DFT results

We ran rVV10 on a free-standing 2D crystal of TiTe (P4/nmm, No. 129) (layer count 1) and found that its electronic density of states near the Fermi level (within about 0.2 eV) is 0.983 states/eV per atom.
We ran PBEsol on the (0001) face of AlPdMg2 (P63/mmc, No. 194) (slab thickness = 8.6 Å) and found that its electronic density of states near the Fermi level (within about 0.2 eV) is 0.302 states/eV per atom.